When InGa6As7 (space group R3m) is calculated with hybrid DFT (HSE06), the computed bandgap energy is 0.9 eV. We ran DD-r²SCANH on Sr3OSe2 (space group P-3m1) and found that its computed bandgap energy is 3.6 eV. We ran HISS on Ga2Al3P4As (space group Imm2) (+1.2% biaxial strain in the (010) plane) and found that its computed bandgap energy is 2.4 eV. We ran HISS on tetragonal rutile stannic oxide and found that its computed bandgap energy is 4.4 eV. When it is measured, the band gap is 3.5 eV (n-type electrode). When BaSrSc4S4Se4 (space group C222) is calculated with MS2, the computed bandgap energy is 2.6 eV. We ran DFT (LDA) on L10 IrMn (space group P4/mmm) (+2.25% uniaxial strain along [001]) and found that its computed bandgap energy is 0.0 eV. When TaB2 (space group P63/mmc) is calculated with r²SCAN-L, the computed bandgap energy is 0.0 eV. Measurements on TaB2 (phase not stated) find a band gap of 0 eV (metallic, no gap). We ran EV93 on SrCa3O4 (space group Pm-3m) (+2% biaxial strain in the (001) plane) and found that its computed bandgap energy is 3.6 eV. We ran MGGAC on AgBS2 (space group I-42d) (-3% biaxial strain in the (001) plane) and found that its computed bandgap energy is 2.6 eV. We ran DFT (r2SCAN) on MgSc2Cd (space group Fm-3m) (on the lattice of MgSc2In) and found that its computed bandgap energy is 0.0 eV. We ran RS-DDH on Y2Ga2AlN5 (space group R-3m) (on the lattice of Y2Sc2AlN5) and found that its computed bandgap energy is 1.9 eV. When GaBNP (space group P3m1) (-2.4% biaxial strain in the (0001) plane) is calculated with PBE0@PBE, the computed bandgap energy is 2.1 eV. When AlGa3S2Se4 (space group Cm) is calculated with hybrid DFT (HSE06), the computed bandgap energy is 2.8 eV. When AgBiF4 (space group I41/amd) (+1.6% biaxial strain in the (001) plane) is calculated with CAM-B3LYP, the computed bandgap energy is 8.1 eV. When PtSeBr2 (space group P21/m) (on the lattice of PtTeBr2) is calculated with HSEsol, the computed bandgap energy is 1.8 eV. We ran HISS on Mg2Pb2SnS5 (space group R3m) (-1.2% uniaxial strain along [0001]) and found that its computed bandgap energy is 1.0 eV.